m-hafnium(IV) oxide, pair made of carbon at the oxygen position and magnesium at the hafnium position, charge -1, spin 1/2, on the O site with 3 Hf at a mean 2.08 Å, about C1 symmetry, nucleus: Hf with 6 O at 1.98 to 2.32 Å and 1 C at 2.47 Å, 2.47 Å from the atom with the most spin
functional: HSE06 hybrid DFT
remark: this charge is never the stable one; the isotropic part lacks core polarization
smallest-magnitude principal value of the ¹⁷⁷Hf hyperfine tensor: 51.6 MHz
principal component of A(¹⁷⁷Hf) with the second-largest magnitude: 51.7 MHz
¹⁷⁷Hf A-tensor eigenvalue of largest magnitude: 65.5 MHz

HfSiO4 [I41/amd], Ti on Hf's site next to Y on Hf's site, charge 0, spin 1/2, about C1 symmetry, nucleus: Hf with 8 O at 2.08 to 2.69 Å, 4.74 Å from the atom with the most spin
functional: HSE06 hybrid DFT
remark: the isotropic part lacks core polarization
smallest-magnitude principal value of the ¹⁷⁷Hf hyperfine tensor: -5.47 MHz
principal component of A(¹⁷⁷Hf) with the second-largest magnitude: -7.31 MHz
¹⁷⁷Hf A-tensor eigenvalue of largest magnitude: -7.71 MHz

α-aluminum(III) oxide, pair made of hafnium at the aluminum position and a vacancy on the aluminum sublattice, charge -1, spin 1/2, about C1 symmetry, nucleus: Hf with 6 O at 1.89 to 2.23 Å, part of the defect, 7.06 Å from the atom with the most spin
functional: HSE06 hybrid DFT
remark: the isotropic part lacks core polarization
smallest-magnitude principal value of the ¹⁷⁷Hf hyperfine tensor: -0.03 MHz
principal component of A(¹⁷⁷Hf) with the second-largest magnitude: -0.10 MHz
¹⁷⁷Hf A-tensor eigenvalue of largest magnitude: -0.12 MHz